β-nickel monoaluminide / PBEsol / bulk modulus 174 GPa; vs observed: bulk modulus = 166 GPa
Ga3AlP3As [Pmm2] / PBEsol / bulk modulus 81 GPa
PdIn₂ [I4/mcm] / PBEsol / bulk modulus 93 GPa
YHf₂Al₄ [I4/mmm] / MACE-MPA-0 (machine-learned potential) / bulk modulus 98 GPa